## Hf2ZrCo4Si4 (space group Immm)
MACE-MPA-0 (machine-learned potential) results
volume: 14.1 Å³/atom

## Pd8W (space group I4/mmm, tetragonal)
EAM (force field) results
volume: 15.2 Å³/atom

## GaSb (space group I-4m2, tetragonal)
SevenNet-l3i5 (machine-learned potential) results
volume: 24.2 Å³/atom

## ScHfIr2 (space group Immm)
HSE06 results
volume: 17.0 Å³/atom

## AgBiOSe (space group P4/nmm, tetragonal)
r²SCAN+D3(BJ)-ATM results
volume: 18.8 Å³/atom

## Sc3Si2Zn4 (space group P-62m, hexagonal)
r2SCAN results
volume: 16.4 Å³/atom

## K2PbSe4Sn2 (space group C2/m, monoclinic)
MACE-MPA-0 (machine-learned potential) results
volume: 32.6 Å³/atom

## CdMgSeTe (space group R3m, rhombohedral)
MS-B86bl results
volume: 31.4 Å³/atom

## PtIn4Ga (space group P4/mmm)
r2SCAN results
volume: 23.1 Å³/atom

## Fe3Co3Pd (space group I4mm)
EAM (force field) results
volume: 11.8 Å³/atom

## CoPt2Ni4 (space group R3m)
EAM (force field) results
volume: 12.0 Å³/atom

## NaHg2GaO4 (space group I-42m)
LDA results
volume: 14.8 Å³/atom